Computed values

At the DFT-LDA level, tetragonal Co2InNi2U [P-4m2, no. 115] shows a N(E) within ~0.4 eV of E_F of 1.299 states/eV per atom.
At the BEEF-vdW level, orthorhombic Au5BaMg5Sr [Pmmm, no. 47] shows a N(E) within ~0.4 eV of E_F of 0.459 states/eV per atom.
According to HSE06 hybrid DFT, monoclinic Ag3Al4Cu6Rh3 [Cm, no. 8] has a N(E) within ~0.4 eV of E_F of 0.232 states/eV per atom.
At the DFT (PBEsol) level, orthorhombic Bi4Cd3MgZr4 [Amm2, no. 38] (remark: doubtful) shows a N(E) within ~0.4 eV of E_F of 0.480 states/eV per atom.
At the AM05 level, hexagonal C2GaW3 [P63/mmc, no. 194] (at 16 GPa) shows a N(E) within ~0.4 eV of E_F of 0.574 states/eV per atom.
At the revTPSS level, cubic Ag2O4Zn [Fd-3m, no. 227] (on the lattice of Cu2ZnO4) (remark: doubtful: a missing or small moment may come from starting with too little spin, or none) shows a N(E) within ~0.4 eV of E_F of 0.956 states/eV per atom.
According to DFT (PBEsol), orthorhombic CoGdPbSi2 [Fmm2, no. 42] has a N(E) within ~0.4 eV of E_F of 0.702 states/eV per atom, a spin polarization ratio near the Fermi energy of -48.45 % and a highest spin moment of any atom of 6.923 μB.
According to DFT (PBEsol), orthorhombic Nb2ScSi2Y [Ima2, no. 46] has a N(E) within ~0.4 eV of E_F of 0.764 states/eV per atom.
At the BLYP level, Sc4CSeS2 [P-1] shows a N(E) within ~0.4 eV of E_F of 0.351 states/eV per atom.
At the DFT-LDA level, hexagonal Cu11Ir [P-62m, no. 189] (+3% biaxial strain in the (11-20) plane) shows a N(E) within ~0.4 eV of E_F of 0.432 states/eV per atom.
At the DFT-LDA level, Ti2Ta2Se7Te [Pm] (-3% biaxial strain in the (001) plane, other dimensions held) shows a N(E) within ~0.4 eV of E_F of 0.459 states/eV per atom.
According to HSE03, monoclinic Al3AsP2 [C2/m, no. 12] (Immm order) has a N(E) within ~0.4 eV of E_F of 0.265 states/eV per atom.
At the rev-vdW-DF2 level, trigonal HfSe5Te5Ti4 [P3m1, no. 156] shows a N(E) within ~0.4 eV of E_F of 0.492 states/eV per atom.
At the DFT-LDA level, tetragonal FeMnNi9Pd [P4mm, no. 99] shows a N(E) within ~0.4 eV of E_F of 1.238 states/eV per atom, a spin polarization ratio near the Fermi energy of -27.49 % and a highest spin moment of any atom of 2.913 μB.
According to r2SCAN meta-GGA, orthorhombic B3C5U4 [Pmm2, no. 25] (+1.2% uniaxial strain along [100]) has a N(E) within ~0.4 eV of E_F of 1.144 states/eV per atom, an energy relative to the unstrained structure of 1.303 meV per atom and a uniaxial normal stress (compression negative) of 2.721 GPa.
At the DFT (PBEsol) level, La3Ni2O6 [I4/mmm] (+2.4% biaxial strain in the (001) plane) (remark: doubtful: two programs disagree under PBEsol) shows a N(E) within ~0.4 eV of E_F of 0.670 states/eV per atom.
According to r2SCAN meta-GGA, tetragonal MnNi2PtW2 [P4mm, no. 99] (+1.6% biaxial strain in the (100) plane) has a N(E) within ~0.4 eV of E_F of 0.778 states/eV per atom and a highest spin moment of any atom of 3.492 μB.
According to r2SCAN+rVV10, trigonal HfNbS4 [P-3m1, no. 164] (+0.8% uniaxial strain along [1-100]) has a N(E) within ~0.4 eV of E_F of 0.345 states/eV per atom, an energy relative to the unstrained structure of 0.593 meV per atom and a uniaxial normal stress (compression negative) of 1.150 GPa.
At the r2SCAN meta-GGA level, PdNi [Cmcm] (spins ferromagnetic) shows a N(E) within ~0.4 eV of E_F of 1.277 states/eV per atom, a spin polarization ratio near the Fermi energy of -72.88 % and a highest spin moment of any atom of 0.893 μB.
According to rSCAN, CoAg [R-3m] (spins ferromagnetic) has a N(E) within ~0.4 eV of E_F of 0.623 states/eV per atom, a spin polarization ratio near the Fermi energy of -59.93 % and a highest spin moment of any atom of 1.977 μB.
According to r2SCAN meta-GGA, trigonal C8Si5W3 [P3m1, no. 156] has a N(E) within ~0.4 eV of E_F of 0.340 states/eV per atom.
At the DFT (PBEsol) level, LaPdZn [Pnma] shows a N(E) within ~0.4 eV of E_F of 0.653 states/eV per atom.
At the DFT (PBEsol) level, tetragonal ordered Ni3Si0.5Ge0.5 [I4/mmm, no. 139] shows a N(E) within ~0.4 eV of E_F of 0.657 states/eV per atom.
According to BEEF-vdW, orthorhombic AsBi6PSc8 [Immm, no. 71] (+0.5% biaxial strain in the (100) plane) has a N(E) within ~0.4 eV of E_F of 0.311 states/eV per atom, an energy relative to the unstrained structure of 0.457 meV per atom and an avg. in-plane stress (+ = tension) of 0.540 GPa.
At the PBEsol+SOC level, trigonal Co6Ge2Sc3U [P3m1, no. 156] shows a N(E) within ~0.4 eV of E_F of 1.110 states/eV per atom.
At the HSEsol level, tetragonal AuPt9Sn2 [P4/mmm, no. 123] (+1% biaxial strain in the (001) plane) shows a N(E) within ~0.4 eV of E_F of 0.612 states/eV per atom and an avg. in-plane stress (+ = tension) of 1.490 GPa.
According to BLYP, trigonal Co3Mn2Zn [P-3m1, no. 164] has a N(E) within ~0.4 eV of E_F of 1.163 states/eV per atom, a spin polarization ratio near the Fermi energy of 37.89 % and a highest spin moment of any atom of 2.803 μB.
According to DFT (PBEsol), orthorhombic Pd5Pt6Si [Cmmm, no. 65] has a N(E) within ~0.4 eV of E_F of 1.094 states/eV per atom.
According to MS-PBEl, G-phase Al12Mn (+1.5% uniaxial strain along [111], other dimensions held) has a N(E) within ~0.4 eV of E_F of 0.279 states/eV per atom.
At the TM level, monoclinic Cu2Sn2Te3 [P21/c, no. 14] (at 1 GPa) shows a N(E) within ~0.4 eV of E_F of 0.296 states/eV per atom.
At the DFT (PBEsol) level, NbCo3NiAg [Cm] (Cm order with 42% unlike pairs) shows a N(E) within ~0.4 eV of E_F of 1.165 states/eV per atom, a spin polarization ratio near the Fermi energy of -35.52 %, a highest spin moment of any atom of 0.804 μB and an energy relative to the ordered R3m structure of 0.143 meV per atom.
According to HSE06+D3(BJ), TiNb3S8 [P-3m1] (-1% biaxial strain in the (0001) plane) has a N(E) within ~0.4 eV of E_F of 0.317 states/eV per atom.